Calculated properties

PET-OMAD-S (machine-learned potential) predicts that InTi2C MAX phase (biaxial ε_∥ = +1.5%, (11-20) plane) has an energy relative to the unstrained structure of 5.530 meV/atom and an average in-plane stress (σ_xx + σ_yy)/2 (tensile > 0) of 3.921 GPa.
r2SCAN meta-GGA gives CoAg2Cu2 (space group R3m) (+1.5% biaxial strain in the (0001) plane) (remark: doubtful) an energy relative to the unstrained structure of 4.567 meV/atom.
PET-OMat-S (machine-learned potential) predicts that tetragonal AlB3N4 (space group P-4m2, no. 115) (biaxial ε_∥ = -3%, (110) plane) has an energy relative to the unstrained structure of 27.42 meV/atom and an average in-plane stress (σ_xx + σ_yy)/2 (tensile > 0) of -21.63 GPa.
MACE-MPA-0 (machine-learned potential) gives Fe5Co3 (space group C2/m) (-1.2% biaxial strain in the (001) plane) an energy relative to the unstrained structure of 3.788 meV/atom and an average in-plane stress (σ_xx + σ_yy)/2 (tensile > 0) of -4.373 GPa.
MACE-MPA-0 (machine-learned potential) predicts that tetragonal NiCoSi4 (space group I41/amd, no. 141) (+0.8% [110] uniaxial strain) has an energy relative to the unstrained structure of 0.497 meV/atom and a uniaxial stress σ (positive in tension) of 1.532 GPa.
MACE-MPA-0+D3(BJ) (machine-learned potential) predicts that tetragonal B3P2As (space group I-4m2, no. 119) (ε = +1% along [100], all other strain components zero) has an energy relative to the unstrained structure of 1.256 meV/atom and a uniaxial stress σ (positive in tension) of 3.294 GPa.
MACE-MPA-0+D3(BJ) (machine-learned potential) gives Mg3Zn4O7 (space group Imm2) (+2.25% shear strain between [010] and [100]) an energy relative to the unstrained structure of 0.396 meV/atom and a shearing stress (τ) of 0.470 GPa.
PET-MAD-S 1.6 (machine-learned potential) gives Pd5InAs (space group P4/mmm) (+3% biaxial strain in the (001) plane) an energy relative to the unstrained structure of 15.79 meV/atom and an average in-plane stress (σ_xx + σ_yy)/2 (tensile > 0) of 4.785 GPa.
Stillinger-Weber (force field) predicts that Cd2SSe (space group P3m1) (-1.2% biaxial strain in the (0001) plane) has an energy relative to the unstrained structure of 2.996 meV/atom and an average in-plane stress (σ_xx + σ_yy)/2 (tensile > 0) of -1.554 GPa.
PET-OMAD-S (machine-learned potential) gives monoclinic Cd4SSeTe2 (space group Pm, no. 6) (biaxial ε_∥ = +2.4%, (001) plane) an energy relative to the unstrained structure of 6.948 meV/atom and an average in-plane stress (σ_xx + σ_yy)/2 (tensile > 0) of 1.531 GPa.
DFT-LDA predicts that 4H-silicon carbide (biaxial ε_∥ = +1.5%, (0001) plane) has an energy relative to the unstrained structure of 8.244 meV/atom and an average in-plane stress (σ_xx + σ_yy)/2 (tensile > 0) of 8.747 GPa.
CHGNet 0.3.0 (machine-learned potential) predicts that wurtzite BAs (space group P63mc) (-2% biaxial strain in the (0001) plane) has an energy relative to the unstrained structure of 8.272 meV/atom and an average in-plane stress (σ_xx + σ_yy)/2 (tensile > 0) of -4.509 GPa.
DFT (PBE) gives tetragonal Al5CuMoW (space group P4/mmm, no. 123) (biaxial ε_∥ = +1.6%, (001) plane) an energy relative to the unstrained structure of 7.605 meV/atom.
MACE-MPA-0 (machine-learned potential) predicts that trigonal Ga2Co6Mn3Ge (space group P-3m1, no. 164) (ε = -4.5% along [11-20], all other strain components zero) has an energy relative to the unstrained structure of 27.92 meV/atom and a uniaxial stress σ (positive in tension) of -17.65 GPa.
CHGNet 0.3.0 (machine-learned potential) predicts that monoclinic MoW3Ge3Si5 (space group Cm, no. 8) (+0.8% [001] uniaxial strain) has an energy relative to the unstrained structure of 0.310 meV/atom and a uniaxial stress σ (positive in tension) of 0.728 GPa.
PET-OMat-S (machine-learned potential) predicts that hexagonal ordered Ge1.5Si1.5N4 (space group P-6, no. 174) (+1% [0001] uniaxial strain) has an energy relative to the unstrained structure of 1.458 meV/atom and a uniaxial stress σ (positive in tension) of 4.018 GPa.